DFT results

r2SCAN predicts that a Ga atom (bonded to 4 O; 2.46 Å from the defect) at an O vacancy holding two H (charge +2; as one H on metal and a hydroxyl; the missing O was bonded to 3 In and 1 Zn; nearest metals Zn at 1.9 Å, In at 2.0 Å, In at 2.3 Å, In at 2.9 Å and Zn at 3.7 Å) in a-In–Ga–Zn–O with cation ratio In:Ga:Zn = 1:1:2 (remark: not checked against measurements; a learned potential made the glass; without the cell's charged background, about 0.2 eV higher per unit of positive charge; with the core hole its sign may differ) has a Ga 1s XPS binding energy shift (initial-state approximation) referenced to the mean of all Ga sites in the defect-free film of 0.12 eV and an initial-state gallium 1s core-electron binding energy minus that of the same atom without the defect of 0.19 eV. ωB97M(2)//PBE0-D3(BJ) gives the gas-phase reaction Ni(CO)3(SMe2) → Ni(CO)2(SMe2) + CO (remark: this method missed its lab check) a bond dissociation enthalpy at 298 K of 144.8 kJ mol⁻¹. RPBE//rev-vdW-DF2 gives the reaction SiFCH3* → CH3* + SiF* on Si-terminated PtSi(011) (axes b < a < c) (remark: not checked against measurements) a reaction energy E_rxn, non-interacting separate adsorbates of -0.30 eV. r2SCAN+rVV10//rev-vdW-DF2 gives rhombohedral CoF₃ in R3̄c (remark: not checked against measurements; open d shells are described poorly without a U) a harmonic formation free energy at 200 °C relative to solid Co and gaseous F₂ at 1 bar of -1.854 eV atom⁻¹, a harmonic formation free energy at 300 °C relative to solid Co and gaseous F₂ at 1 bar of -1.789 eV atom⁻¹ and a harmonic formation free energy at 400 °C relative to solid Co and gaseous F₂ at 1 bar of -1.724 eV atom⁻¹.